## zinc indium telluride [I-4]
r2SCAN+rVV10 results
specific isochoric heat capacity c_v at T = 298 K: 0.210 J g⁻¹ K⁻¹

## InSnVF6 [P1]
r2SCAN+U+rVV10 results
specific isochoric heat capacity c_v at T = 298 K: 0.494 J g⁻¹ K⁻¹

## CuPt-ordered GaAs0.5P0.5 [R3m]
r2SCAN results
specific isochoric heat capacity c_v at T = 298 K: 0.366 J g⁻¹ K⁻¹

## ordered Mg0.5Zn0.5Te [Pna21]
r2SCAN+rVV10 results
specific isochoric heat capacity c_v at T = 298 K: 0.275 J g⁻¹ K⁻¹